Calculated properties

At the r2SCAN+rVV10 level, a Zr atom (bonded to 4 Cl, and to 2 Ge of the surface) of intact adsorbed ZrCl4 on Si0.5Ge0.5(100)-p(2×2) (clean, asymmetric-dimer model) (coverage 0.82 × 10¹⁴ cm⁻²) (remark: one random arrangement of the alloy) shows a shortest bond length Zr-Cl of 2.34 Å, a longest bond length Zr-Cl of 2.59 Å, a shortest bond length Zr-Ge (to the surface) of 2.96 Å, a longest bond length Zr-Ge (to the surface) of 2.97 Å and a height above the adsorbate-free surface's top heavy atom of 1.9 Å.